| formula | case | functional | remark | Arrhenius activation energy of the reaction from the adsorbed state (250 °C) [eV] | log10 of the rate constant of the reaction from the adsorbed state in s⁻¹ (250 °C) | log10 of the forward rate per site in s⁻¹, ignoring the reverse reaction (250 °C) |
|---|---|---|---|---|---|---|
| methylated amorphous SiO2 (a model of SiOCH), with 2.8 Si-CH3 and 1.4 OH per nm² | reaction O-H* + Ru(PhEt)(Et-chd) → O-Ru(PhEt)(Et-chd·H)* (Ru(PhEt)(Et-chd) = (1-ethyl-1,4-cyclohexadiene)(ethylbenzene)ruthenium) at a full inhibitor layer of (dimethylamino)trimethylsilane (bound by SiMe3(NMe2) + H* → SiC3H9* + C2H7N; 0.7 per nm²), 1.45 nm² cell, gas at 10 Pa | transition-state theory on optB88-vdW//r2SCAN+rVV10 | not checked against measurements; a spectator ligand has slipped on or left its metal; crowded by its periodic images; one patch of a glass that a learned potential made; the slab may have a lower form; with estimated vibrations | 1.99 | -6.5 | -12.0 |